DFT results

With optB88-vdW//rev-vdW-DF2, we obtain for CH3CH2O adsorbed on Ir(111) precovered with 1.9 (MeCp) per nm² (1.61 nm² cell) (remark: the same calculation in rev-vdW-DF2 missed its lab check on clean surfaces) an E_form (ref. CH₄(g), H₂O(g), H₂(g)) of 1.43 eV.